First-principles data

crystal, symmetry, case, theory, remark, result
"In-Ga-Zn oxide (amorphous, 2:1:1 metal atomic ratio)", -, O atom (of those within 4 Å) whose 1s level changes most at interstitial H (charge -1), r²SCAN ΔSCF, "not checked against measurements; a learned potential made the glass; without the cell's charged background, about 0.2 eV higher per unit of positive charge; some sites include a lasting rearrangement of the glass; most sites probably have a lower form", "mean O 1s core-level binding-energy shift over 27 sites (relative to the O mean in the defect-free film) -0.35 eV; O 1s BE shift vs. the defect-free film's O mean (lowest of 27 sites) -0.96 eV; Eb(O 1s, highest of 27 sites) − Eb(O 1s, defect-free film mean) 0.53 eV; mean O 1s core-level binding-energy shift over the 3 sites bonded to 2 In, 1 Ga and 1 Zn (relative to the O mean in the defect-free film) 0.09 eV; O 1s core-level binding energy shift relative to the O average in the defect-free film, averaged over the 5 sites bonded to 2 In and 1 Zn -0.67 eV; O 1s core-level binding energy shift relative to the O average in the defect-free film, averaged over the 3 sites bonded to 2 In and 2 Zn -0.68 eV"
gas-phase reaction MoOBr4 → MoOBr3 + Br, -, -, optB88-vdW//PBE0-D3(BJ), not checked against measurements, enthalpy of reaction at 298 K 175.4 kJ/mol
a-SiO2 with an OH site density of 4.1 sites/nm², -, "bis(ethylcyclopentadienyl)ruthenium adsorbed on a full inhibitor layer of pivalic acid (bound by tBuCOOH + OH* → C5H9O2* + H2O; 2.8 per nm²), slab cell with a surface area of 1.45 nm²", transition-state theory on rev-vdW-DF2//r²SCAN+rVV10, not checked against measurements; one patch of a glass that a learned potential made; the slab has a lower form; with estimated vibrations, "lg(k_des/s⁻¹), molecular desorption, T = 150 °C 12.8"
otherwise H-covered Ge(001)-2×1, -, "reaction SiH2Cl2(g) → SiHCl2* + H* (dissociative adsorption) at the two atoms of one dimer (bare Ge and bare Ge), 2.56 nm² cell", transition-state theory on HSE06-D3(BJ)//r²SCAN+rVV10 with a ωB97M-V cluster correction, r2SCAN+rVV10 missed its lab check on barriers, "base-10 logarithm of the per-site rate (s⁻¹, per free site) of barrier crossing from the gas at 1 Torr and 300 °C -0.8; base-10 logarithm of the per-site rate (s⁻¹, per free site) of barrier crossing from the gas at 1 Torr and 400 °C -0.5; base-10 logarithm of the per-site rate (s⁻¹, per free site) of barrier crossing from the gas at 1 Torr and 500 °C -0.2; log10 of the rate constant in s⁻¹ from the adsorbed state at 300 °C 5.4; log10 of the rate constant in s⁻¹ from the adsorbed state at 400 °C 6.3; log10 of the rate constant in s⁻¹ from the adsorbed state at 500 °C 7.0"
P42/mnm phase of SnO2 containing 1.1×10²¹ chlorine atoms per cm³ in place of 2.08% of its oxygen atoms, -, "periodic array of neutral dopants, at the undoped r2SCAN lattice, site symmetry mm2", r2SCAN, "not checked against measurements; another form is close in energy, and other methods may prefer it", Δc/c upon cell relaxation 0.620 %; strain normal to the c axis if the cell were allowed to relax 0.801 %; Δa/a per unit doping concentration 6.44 Å^3; computed shift in band-gap energy when only the dopants' lattice strain is included -0.253 eV
tungsten disilicide (WSi2), I4/mmm, "C11b structure, uniaxial strain perpendicular to (001), in-plane lattice parameters fixed", PBEsol, past the first instability in r2SCAN, "σ_true (tension, ε = 12%) 36.2 GPa; σ_true (tension, ε = 15%) 37.9 GPa; σ_true (tension, ε = 18%) 38.3 GPa; σ_true (tension, ε = 21%) 36.9 GPa"
bare Ru(0001), -, "reaction [C4H9N]H* + Hf(NMe2)4 → [C4H9N]Hf(NMe2)3* + HNMe2 (Hf(NMe2)4 = tetrakis(dimethylamido)hafnium) at a full inhibitor layer of butylamine (bound by BuNH2 → C4H10N* + ½ H2; 2.5 per nm²), 1.57 nm² cell", optB88-vdW//r²SCAN+rVV10, not checked against measurements; the separated products may be too high, ΔE_rxn (separated reactants → separated products) -0.02 eV
bare Ir(111), -, "N atom (bonded to 2 C and Hf, and to Ir of the surface; one of 3 alike) of intact adsorbed HfCp(NMe2)3, coverage 0.98 per nm²", PBEsol ΔSCF on r²SCAN+rVV10 geometries, "its lab check passed, but had no case like this", "EB(N 1s) (EF = 0, calibrated to one experimental line) 399.03 eV"
"In-Ga-Zn oxide (amorphous, 3:1:2 metal atomic ratio)", -, "O atom (bonded to 2 In and 2 Zn; 3.58 Å from the defect) at an O vacancy (charge +2; the missing O was bonded to 1 In, 1 Ga and 2 Zn; nearest metals Zn at 2.3 Å, In at 2.7 Å, Zn at 2.7 Å, Ga at 2.9 Å and Ga at 3.3 Å)", r2SCAN, "not checked against measurements; a learned potential made the glass; without the cell's charged background, about 0.2 eV higher per unit of positive charge; with the core hole its sign may differ", initial-state contribution to the O 1s binding energy shift from the average over O atoms in the defect-free film 0.37 eV; initial-state O 1s core-level binding energy shift relative to the same atom in the defect-free structure -0.29 eV
a-TiO2 with an OH site density of 4.1 sites/nm², -, "reaction [C4H12NSi]* + Ru(tmm)(CO)3 → [C4H12NSi]Ru(tmm)(CO)2* + CO (Ru(tmm)(CO)3 = tricarbonyl(trimethylenemethane)ruthenium) at a full inhibitor layer of bis(dimethylamino)dimethylsilane (bound by SiMe2(NMe2)2 + H* → SiC4H12N* + C2H7N; 2.0 per nm²), less one molecule per cell,, slab cell with a surface area of 1.46 nm²", HSE06-D3(BJ)//r²SCAN+rVV10, not checked against measurements; one patch of a glass that a learned potential made, "reaction energy to the adsorbed products, relative to the separated reactants 0.91 eV; ΔE_rxn (separated reactants → separated products) 1.20 eV"
near-interface N dangling bond back-bonded to two Ga and one Al for Si3N4 on polar Al0.25Ga0.75N faces, -, "0.9 Å into the Al0.25Ga0.75N from interface 2, the N face, (000-1), of Al0.25Ga0.75N against Si3N4, total charge 0, reaction: N• + H2 → N-H + H", r²SCAN + transition-state theory with a kT/h prefactor, "one path at one site in one model; the released atom ends up bonded, not free; not checked against measurements", "decadic logarithm of the forward rate constant in 1/s, corrected for zero-point energy, at 125 °C 10.7; decadic logarithm of the forward rate constant in 1/s, corrected for zero-point energy, at 400 °C 11.9; log10(k_rev/s⁻¹) with zero-point energy correction at 125 °C 4.9; log10(k_rev/s⁻¹) with zero-point energy correction at 400 °C 8.4"
ZnInGaO4, R3m, "Er on Zn's site, ordered model, charge +1, no free-carrier scattering, 1e20 defects/cm³", PBEsol (partly with r²SCAN force constants) + T-matrix and Boltzmann transport, "the same calculation in r2SCAN missed its lab check on dopants that give free carriers; the defect's scattering is probably a little low; the real, disordered material conducts heat much less well", mean inverse phonon lifetime at 0.5 THz from defect-induced force-constant changes alone 0.026 ns⁻¹; mean inverse phonon lifetime at 1 THz from defect-induced force-constant changes alone 0.35 ns⁻¹; mean inverse phonon lifetime at 1.5 THz from defect-induced force-constant changes alone 2.8 ns⁻¹; mean inverse phonon lifetime at 2 THz from defect-induced force-constant changes alone 6.3 ns⁻¹; mean inverse phonon lifetime at 3 THz from defect-induced force-constant changes alone 42 ns⁻¹; mean inverse phonon lifetime at 4 THz from defect-induced force-constant changes alone 16 ns⁻¹